Zr₃Si₃N₈ (Pm)
functional: GLLB-SC
remark: doubtful
hole effective mass (harmonic mean over directions): 2.027 mₑ

Cs₃LaBr₆ (Fm3̄m), fixed Cs₃YBr₆ cell
functional: MS2
remark: doubtful
hole effective mass (harmonic mean over directions): 2.509 mₑ

KBe₂BO₃F₂ (R32)
functional: DFT (LDA)
hole effective mass (harmonic mean over directions): 2.668 mₑ

ordered W₀.₅Mo₀.₅S₂ (P6̄m2), +1% (0001) biaxial strain
functional: GFN1-xTB (tight binding)
remark: doubtful: it relaxed to a cell whose proportions differ from the given one's by over 8%
hole effective mass (harmonic mean over directions): 0.690 mₑ
strain-induced change in total energy: 2.254 meV atom⁻¹
mean in-plane normal stress in the tension-positive convention: 2.060 GPa

PbHgS₂ (R3m)
functional: revPBE+D3(BJ)
hole effective mass (harmonic mean over directions): 0.487 mₑ

Sr₂HfSnO₆ (I4/m)
functional: DFT-PBE
remark: doubtful
hole effective mass (harmonic mean over directions): 2.048 mₑ

GaB₃N₃As (Cm), pressure: 4 GPa
functional: rev-vdW-DF2
remark: doubtful: the gap is so narrow that the bands may be inverted
hole effective mass (harmonic mean over directions): 0.388 mₑ

molybdenum ditelluride, 2D sheet, uniaxial strain of +0.8% in the sheet plane, transverse to the shortest primitive vector
functional: DFT-PBEsol
hole effective mass (harmonic mean over directions): 0.680 mₑ
strain-induced change in total energy: 0.550 meV atom⁻¹
2D uniaxial stress σ (positive in tension): 0.684 N/m